crystal, system, theory, remark, dissociation energy at 0 K [eV]
gas-phase dissociation RhCp(CO)(NCMe)⁻ (rearranged) → RhCp(NCMe)⁻ + CO, NCMe: acetonitrile, ωB97M-V//ωB97X-D3(BJ), not checked against measurements; the ion may have a lower form, 1.00
gas-phase dissociation Y(allyl)3⁻ → Y(allyl)2⁻ + allyl, -, ωB97M-V//ωB97X-D3(BJ), not checked against measurements; a ground state's spin is unsure, 2.87
gas-phase dissociation LaCl2(OtBu)⁻ → LaCl(OtBu) + Cl⁻, -, ωB97M-V//ωB97X-D3(BJ), not checked against measurements, 2.74
gas-phase dissociation WCl5(OtBu)⁺ → WCl5 + OtBu⁺ (rearranged), -, ωB97M-V//ωB97X-D3(BJ), not checked against measurements; the ion is at best metastable, -0.81
the gas-phase dissociation Fe(CO)4(N2)⁺ → Fe(CO)3(N2) + CO⁺, -, ωB97M-V//ωB97X-D3(BJ), not checked against measurements; the double hybrid and the other functionals disagree; far from the other functionals, 8.36
gas-phase dissociation HfMe(NMe2)⁺ → HfMe + NMe2⁺ (rearranged), -, ωB97M-V//ωB97X-D3(BJ), not checked against measurements, 3.49
the gas-phase dissociation LaH(OiPr)2⁻ → La(OiPr)2⁻ + H, -, ωB97M-V//ωB97X-D3(BJ), not checked against measurements, 2.67
gas-phase dissociation Sn(NMe2)2⁺ → Sn(NMe2) + NMe2⁺ (rearranged), -, ωB97M-V//ωB97X-D3(BJ), not checked against measurements, 1.16
the gas-phase dissociation Hf(OMe)4(SMe2)⁻ (in loosely held pieces) → Hf(OMe)4⁻ + Me2S, -, ωB97M-V//ωB97X-D3(BJ), not checked against measurements, 1.26
gas-phase dissociation MgCp(OtBu)⁺ → MgCp⁺ + OtBu, -, ωB97M-V//ωB97X-D3(BJ), not checked against measurements, 2.27
gas-phase dissociation Pt(MeCp)Me2(NH2)⁺ → Pt(MeCp)Me(NH2) + CH3⁺, -, ωB97M-V//ωB97X-D3(BJ), not checked against measurements, 4.75
gas-phase dissociation AsH(NEtMe)2⁻ → As(NEtMe)2 + H⁻, -, ωB97M-V//ωB97X-D3(BJ), not checked against measurements; the ion is at best metastable, 1.55
gas-phase dissociation Ti(GeH3)(NMe2)3⁺ → Ti(GeH3)(NMe2)2⁺ + NMe2, -, ωB97M-V//ωB97X-D3(BJ), not checked against measurements; a ground state's spin is unsure, 2.59
gas-phase dissociation GaCl2(hfac)⁺ → GaCl(hfac)⁺ + Cl, hfac: hexafluoroacetylacetonato, ωB97M-V//ωB97X-D3(BJ), not checked against measurements, 1.55
gas-phase dissociation GaMe3(PH3)⁻ → GaMe2(PH3)⁻ (as loosely held pieces) + CH3, -, ωB97M-V//ωB97X-D3(BJ), not checked against measurements; the ion is at best metastable; a dipole-bound anion wouldn't show in this basis, 2.10
gas-phase dissociation Hf(NMe2)3(NSi2H6)⁻ → Hf(NMe2)2(NSi2H6)⁻ + NMe2, -, ωB97M-V//ωB97X-D3(BJ), not checked against measurements; the ion is at best metastable, 3.28
the gas-phase dissociation W(O)Et4⁻ → WEt4⁻ (rearranged) + O, -, ωB97M-V//ωB97X-D3(BJ), not checked against measurements, 8.15
gas-phase dissociation ZrH(vinyl)3⁻ (rearranged) → ZrH(vinyl)2⁻ (rearranged) + C2H3, -, ωB97M-V//ωB97X-D3(BJ), not checked against measurements; a ground state's spin is unsure, 3.34
the gas-phase dissociation VCl3(NiPr2)⁻ → VCl2(NiPr2)⁻ + Cl, -, ωB97M-V//ωB97X-D3(BJ), not checked against measurements, 4.36
gas-phase dissociation SiF3(NMe2)⁺ → SiF3 + NMe2⁺ (rearranged), -, ωB97M-V//ωB97X-D3(BJ), not checked against measurements, 1.39
gas-phase dissociation ZrF(NMe2)2⁺ → ZrF(NMe2) + NMe2⁺ (rearranged), -, ωB97M-V//ωB97X-D3(BJ), not checked against measurements; a ground state's spin is unsure, 4.00
the gas-phase dissociation ScCl2(OSiMe3)⁻ → ScCl(OSiMe3)⁻ + Cl, -, ωB97M-V//ωB97X-D3(BJ), not checked against measurements, 5.50
Cr(CO)3(N2) + CO⁺ product channel in the gas-phase dissociation of Cr(CO)4(N2)⁺, -, ωB97M-V//ωB97X-D3(BJ), not checked against measurements; far from the other functionals; the double hybrid and the other functionals disagree; a ground state's spin is unsure, 8.79
gas-phase dissociation MnCp(CO)(NH3)⁻ (in loosely held pieces) → MnCp(NH3)⁻ (as loosely held pieces) + CO, -, ωB97M-V//ωB97X-D3(BJ), not checked against measurements; spin-contaminated, 0.49